Calculated properties

Calculations on an In atom (bonded to 6 O at 2.08 to 2.58 Å) in amorphous In-Ga oxide (In:Ga = 3:1) (defect-free, quenched sample 2) with LAK on r2SCAN geometries (remark: such values missed their lab check, which had only other elements; a learned potential made the glass; the sign means little, as η is near 1) yield a C_Q(¹¹⁵In) of -293 MHz.
Calculations on oxygen vacancy near the a-Al2O3/a-In3GaZn2O8 interface (interface 1, depth 3.9 Å into a-In3GaZn2O8, CN(Ga) = 1, CN(In) = 2, CN(Zn) = 1, Fermi energy at the a-In3GaZn2O8 VBM, molecular O2 as reference) with HISS (remark: one site in one model; the defect moves or rebonds away from this site; not converged with the cell's size; a lower structure may be missing; not checked against measurements) yield a formation energy of the defect with charge q = +2 of -3.03 eV.
Calculations on an O atom (neighbours Ga at 1.80 Å (which has 4 O), Ga at 1.84 Å (3 O), In at 2.21 Å (6 O); 2.9 Å from the defect) at an O vacancy (charge +1; the missing O was bonded to 1 In, 1 Ga and 2 Zn; nearest metals Ga at 1.9 Å, Zn at 2.2 Å, Zn at 2.2 Å, In at 2.9 Å and Ga at 3.2 Å) in a-InGaZnO (In:Ga:Zn = 4:2:3) with r2SCAN meta-GGA (remark: a learned potential made the glass; this form is never the stable one in HSE06) yield a local s spin magnetization inside the PAW sphere of 0.003 electrons and a p contribution to the atom's net spin in its projector augmented-wave (PAW) sphere of 0.040 electrons.
With harmonic transition-state theory on optB88-vdW//rev-vdW-DF2, we obtain for the dissociation of adsorbed CH3NH into adsorbed CH3N and H on Co(0001) (remark: the same calculation in rev-vdW-DF2 missed its lab check on barriers) a decadic logarithm of the forward rate coefficient in s⁻¹ at 200 °C of 8.3, a decadic logarithm of the forward rate coefficient in s⁻¹ at 300 °C of 9.2, a decadic logarithm of the forward rate coefficient in s⁻¹ at 400 °C of 9.8 and a log10(k_rev/s⁻¹) at 300 °C, per site at unit coverages of 2.9.
With scalar-relativistic r2SCAN, we obtain for an isolated system of one neutral zinc atom and one neutral cesium atom (lowest-energy electronic state found) a HOMO energy at 0.3 Å of -2.32 eV, a HOMO energy at 0.35 Å of -2.35 eV, a HOMO energy at 0.4 Å of -1.74 eV, a HOMO energy at 0.45 Å of -3.69 eV, a HOMO energy at 0.5 Å of -3.95 eV and a HOMO energy at 0.6 Å of -2.79 eV.
Calculations on Hf0.5Zr0.5O2 in the polar orthorhombic Pca2_1 structure with La replacing 3.12% and Y replacing 3.12% of the cations, charge-balanced by vacancies on 1.56% of the O sites (zero external stress, one Hf15Zr15LaYO63 SQS supercell, one domain, index 1 for the long axis and 3 for the polar axis, pointing along P relative to fluorite) with DFT (PBEsol) (remark: not checked against measurements) yield a C11 of 358 GPa, a C22 of 358 GPa, a C33 of 357 GPa, a C23 of 119 GPa, a C13 of 113 GPa and a C12 of 142 GPa.
Calculations on Ga diffusion by exchange with a vacancy in NiAl [Pm-3m] (on the Ni sublattice, in a pair with one Ni vacancy) with r2SCAN meta-GGA (remark: not checked against measurements; an upper bound; activation energies built on it missed their lab check) yield a 3D migration barrier of 2.89 eV and a peak energy of the highest impurity–vacancy exchange step, measured from the most strongly bound impurity–vacancy pair of 1.19 eV.
Calculations on H2O2 adsorbed at the bare (-111) face of monoclinic HfO2 (adsorbed as the whole molecule, 0.76 per square nanometre) with r2SCAN+rVV10 (remark: at best metastable, as a reacted form is lower in r2SCAN+rVV10) yield a shortest adsorbate–surface O–Hf distance of 2.22 Å, a shortest O-H···O hydrogen bond length, from the adsorbate's H to the acceptor of 1.36 Å, a maximum change in O–H bond length upon adsorption of 0.140 Å and a largest O-O bond length change upon adsorption of 0.003 Å.
Calculations on dissociative electron capture by gaseous MoHF5 to give MoF5⁻ and atomic hydrogen with PBE0-D3(BJ)//ωB97X-D3(BJ) (remark: not checked against measurements) yield a thermochemical threshold Eth(0 K) of -2.09 eV.
With ωB97M-V//r2SCAN+rVV10, we obtain for the reaction O-ZnEt* → O-ZnH* + CH2=CH2 (β-hydride elimination; following O-H* + ZnEt2 → O-ZnEt* + C2H6; the grafted Zn is bonded to one O and one OH of the surface) on hydroxylated wurtzite ZnO(0001) (5.6 bridging OH nm⁻²) (1.08 nm² slab cell) (remark: not checked against measurements; the polar slab has an unscreened field) a barrier height of 1.95 eV and a reverse barrier from the adsorbed products of 0.90 eV.
Calculations on gaseous Mo(CO)3 (name: tricarbonylmolybdenum) with B2GP-PLYP-D3(BJ)//ωB97X-D3(BJ) yield a vertical ionization energy of 8.45 eV.
With r2SCAN+rVV10, we obtain for a free-standing (111) slab of monoclinic (P21/c) ZrO2 with 3 cation layers (O → 2 F substitution, 4 per 49 Å² on each side) (remark: not checked against measurements) an average bond length d_avg in cation layer 1 from the surface (mean of both sides of the slab) of 2.099 Å and an average bond length d_avg in cation layer 2 from the surface (mean of both sides of the slab) of 2.146 Å.
Calculations on a B_i center in zinc-blende Si0.5Ge0.5 [F-43m] (ordered alloy, total magnetic moment 1 μB for q = 0 and 0 μB for q = -1, metastable configuration for q = -1) with HSE06 hybrid DFT (remark: one charge is never the lowest (negative U); a lower electronic state was found; such barriers missed their lab check, and real ones can be far lower) yield a classical activation energy for electron capture at charge 0, from the CC diagram of 0.01 eV and an Eb (Marcus), electron capture, q = 0 of 0.01 eV.
Calculations on the reaction Ti(O)H(g) + e⁻ → TiO(g) + H⁻(g) with r2SCAN-D4//ωB97X-D3(BJ) (remark: not checked against measurements) yield a thermochemical threshold Eth(0 K) of 1.70 eV.
Calculations on the gas-phase dissociative ionization e⁻ + SiPhF2 → SiF2⁺ + Ph + 2 e⁻ with B2GP-PLYP-D3(BJ)//ωB97X-D3(BJ) (remark: not checked against measurements) yield a thermochemical threshold Eth(0 K) of 12.92 eV.
Calculations on an additional H atom in a-Ti60Ni40 (single cell, lowest-energy site, Ti neighbors at 1.85, 1.87, 1.89 and 1.89 Å) with r2SCAN meta-GGA (remark: a learned potential made the glass) yield a ν_min of the three H modes (host fixed) of 1136 cm^-1, a vibrational wavenumber of H in the frozen host (intermediate of three modes) of 1279 cm^-1 and a highest of the three normal-mode frequencies of hydrogen in a rigid host of 1323 cm^-1.
With HSE06 (relaxed in HSE06), we obtain for N on O's site in amorphous In-Zn oxide (In:Zn = 1:3) (at an O site originally bonded to Zn at 1.92 Å, Zn at 2.15 Å, In at 2.17 Å, In at 2.43 Å) (remark: a learned potential made the glass; not checked against measurements, and a related check on crystals missed; one site in one model; includes a lasting rearrangement of the glass) an effective two-electron correlation energy (U_eff) of -0.42 eV.
With r2SCAN+rVV10, we obtain for a freestanding (100)-oriented Hf0.5Zr0.5O2 thin film 6 cation layers thick, cut from the ferroelectric orthorhombic Pca2_1 phase ([001] polar axis, Hf and Zr on alternating atomic planes, H2O adsorbed on both surfaces at 3 per 26 Å² each) (remark: not checked against measurements) a surface stress f along the 5.04 Å cell axis (f > 0 for tension) of -0.34 N/m, a surface stress f⊥ (perpendicular to the 5.04 Å cell edge, positive for tension) of -1.58 N/m and a surface shear stress magnitude along the 5.04 Å cell vector of 0.11 N/m.
Calculations on the CF3CHFCF2⁺ + F + 2e⁻ channel in electron ionization of gaseous CF3CHFCF3 (parent molecule: 1,1,1,2,3,3,3-heptafluoropropane) with r2SCAN-D4//ωB97X-D3(BJ) yield a thermochemical threshold Eth(0 K) of 13.85 eV.
With r2SCAN meta-GGA, we obtain for an O atom (bonded to 4 In; 2.54 Å from the defect) at an O vacancy (charge +2; the missing O was bonded to 3 In and 1 Zn; nearest metals In at 2.3 Å, In at 2.3 Å, Zn at 2.6 Å, In at 2.6 Å and In at 3.7 Å) in a-InGaZnO (In:Ga:Zn = 5:1:3) (remark: such values missed their lab check; a learned potential made the glass) a NQCC C_Q for ¹⁷O of 2.82 MHz and a quadrupolar asymmetry parameter ηQ of 0.85.
Calculations on Mo(CO)5 adsorbed on Si-terminated tetragonal MoSi2(112) precovered with 15.7 Si per nm² (1.65 nm² cell) with rev-vdW-DF2 (remark: the search may have missed a lower arrangement of the layer; the layer is metastable) yield a total net Bader charge summed over the adsorbate atoms of -0.08 e, an adsorption-induced work function shift Δφ of 0.03 eV and a wavenumber of the stiffest harmonic adsorbate mode of 2045 cm^-1.
Calculations on a freestanding 0.66-nm-thick (111)-oriented thin film of Rh [Fm-3m] (thickness: 3 atomic layers, top-side adsorbate: ordered N at 8 atoms/nm², temperature: 300 K, transport direction: [1-21]) with PBEsol on rescaled r2SCAN geometries (remark: not checked against measurements; functionals differ widely on its moments) yield a width-normalized ballistic conductance of 12.1 G₀/nm, an area-specific ballistic conductance G_bal/A of 1.43 ×10¹⁵ S/m², a ballistic G/A as a fraction of the bulk value of 0.618, a σ/σ_bulk (same constant τ) of 0.372 and a ballistic conductance ratio G/G_clean (same crystallographic direction) of 0.696.
With r2SCAN+rVV10//rev-vdW-DF2, we obtain for Ta(HBr)(NH)Br2 adsorbed on the N-terminated (10-11) surface of ε-TaN (remark: the same calculation in rev-vdW-DF2 missed its lab check; some starts fell apart, so it may be short-lived) an E_f (vs. Ta(s), HBr(g), NH3(g), H2(g)) of -6.55 eV.
With rev-vdW-DF2 on r2SCAN+rVV10 geometries, we obtain for one S atom on free-standing graphene with a six-atom hole (one ring) whose 6 rim atoms are replaced by O (remark: r2SCAN+rVV10 missed the one such barrier measured; partly strain, at r2SCAN+rVV10's lattice constant) a ΔE from the free atom to the saddle point for through-sheet diffusion of -0.01 eV.
Calculations on a Zn atom (bonded to 4 O; to 5 O without the defect; 2.64 Å from the defect) at an O vacancy (charge +2; the missing O was bonded to 1 In, 1 Ga and 2 Zn; nearest metals Ga at 2.0 Å, Zn at 2.1 Å, Zn at 2.6 Å, In at 2.7 Å and Zn at 3.2 Å) in a-InGaZnO (In:Ga:Zn = 1:1:4) with r2SCAN meta-GGA (remark: such values missed their lab check; a learned potential made the glass; includes a lasting rearrangement of the glass) yield a ⁶⁷Zn quadrupolar coupling constant C_Q of -17.3 MHz and a quadrupolar asymmetry parameter ηQ of 0.63.
With r2SCAN-D4//ωB97X-D3(BJ), we obtain for the gas-phase abstraction Ru(C2H5)Cp(CO)2 + NH2 → Ru(CH3CH)Cp(CO)2 + NH3 (remark: the same calculation in ωB97M-V missed its lab check on transition metals' reaction enthalpies) a ΔrH(298 K) of -47.7 kJ mol⁻¹.
Calculations on the reaction RuO4 → RuO4* (in which the surface's N-Si bond parts) on amorphous Si3N4 with 4.3 F and 4.3 NH per nm² (1.16 nm² cell) with optB88-vdW//r2SCAN+rVV10 (remark: not checked against measurements; its edge-sharing tetrahedra may be unusually reactive; one patch of a glass that a learned potential made; the slab has a lower form) yield a reaction energy with the products still adsorbed, referenced to the separated reactants of -0.22 eV.
With PBE0-D3(BJ)/SMD//B3LYP-D4 with no outer waters and a literature proton hydration energy, we obtain for the acid dissociation [Ti(C4H4O6)(OH)2(H2O)2] ⇌ [Ti(C4H3O6)(OH)2(H2O)]⁻ + H2O + H⁺ in aqueous solution (ligand, in any protonation state: L-tartrate) (remark: the same calculation in ωB97M-V/SMD missed its lab check; the method's mean absolute error on like measurements is 4.1 log units) a −log Ka at 25 °C of 1.6.
With RPBE, we obtain for grain-boundary Co in fcc Cu (Σ9 asymmetric tilt, planes (111)/(-1-15), axis [1-10]) (1 solute atom per 1.00 nm²) (remark: the same calculation in r2SCAN missed its lab check) an energy change on moving the solute from a substitutional site in bulk Cu to the most stable segregation site of 0.03 eV.
Calculations on gaseous La(OH) (name: hydroxolanthanum) with ωB97M-V//ωB97X-D3(BJ) yield an E(anion//anion) − E(anion//neutral) of 0.00 eV.
With r2SCAN-D4//ωB97X-D3(BJ), we obtain for dissociative electron ionisation of isolated Ir(OAc)2 (products: Ir(OAc), rearranged OAc⁺, 2 e⁻) (remark: not checked against measurements; a ground state's spin is unsure) a thermochemical threshold Eth(0 K) of 12.94 eV.
Calculations on tetrakis(dimethylamido)hafnium adsorbed on a full inhibitor layer of ethanethiol (bound by EtSH → C2H5S* + ½ H2; 6.1 per nm²), less one molecule per cell, on bare W(110) surface (lateral cell area: 1.48 nm²) with r2SCAN+rVV10 yield a closest Hf···H contact, Hf of the molecule to H of an inhibitor of 3.34 Å, an elevation of the precursor's Hf above the highest non-hydrogen atom of the undisturbed layer of 3.4 Å and a net molecular charge in the adsorbed state (Bader partitioning) of 0.02 e.